LAK gives In2Al2N3As (Pmm2) (remark: doubtful: it includes the strain energy of another functional's geometry) a formation enthalpy of -0.50 eV per atom. r²SCAN+rVV10 gives ScTiCo4Al2 (P4/mmm) a formation enthalpy of -0.52 eV per atom. HSEsol+SOC predicts that Sn3SSe2Te3 (P3m1) (keeping the Pt3SSe2Te3 lattice) has a theoretical band gap of 0.00 eV. r²SCAN gives Sr3PCl3 (Pm-3m) a bulk elastic modulus of 37 GPa.